Computed values

MACE-MPA-0 (machine-learned potential) gives Pb$_6$Sn$_4$SeS$_3$Te$_6$ [C2] a frequency of the highest optical mode at Γ in the computed cell of 192.5 cm-1.